Calculated properties

* rhombohedral BaGa3H3Sn3Sr2 [R3]: DFT-r2SCAN formation energy -0.58 eV per atom
* ZrTiZn4 [Pmmm]: SOGGA (remark: doubtful: it includes the strain energy of another functional's geometry) formation energy -0.24 eV per atom
* tetragonal IrLaScSr2 [P4/mmm]: DFT-HSE06 formation energy 0.07 eV per atom
* cubic InLaSnSr [F-43m]: DFT (LDA) (remark: doubtful: it includes the strain energy of another functional's geometry) formation energy -0.56 eV per atom